First-principles data

HSE06 predicts that Rb₂ThIrO₆ (Fm-3m, No. 225) has a magnetic moment per atom of 0.00 μB per atom. r²SCAN gives HfTi₂O₆ (P2₁/c, No. 14) a magnetic moment per atom of 0.00 μB per atom. r2SCAN+U gives TaMo₂O₆ (P4₂nm, No. 102) a magnetic moment per atom of 0.00 μB per atom. r²SCAN predicts that Mn4Ga3Ge (R3) has a magnetic moment per atom of 0.00 μB per atom. r²SCAN predicts that SrV3In5 (P-1) has a magnetic moment per atom of 0.00 μB per atom. r2SCAN+rVV10 predicts that YPd₃Bi₃ (C2/m, No. 12) has a magnetic moment per atom of 0.00 μB per atom. r²SCAN gives Ti3C (P63/mmc) (remark: the magnetic order is undecided) a magnetic moment per atom of 0.00 μB per atom. r2SCAN+rVV10 predicts that PtCu₂Al₂ (I-42d, No. 122) has a magnetic moment per atom of 0.00 μB per atom.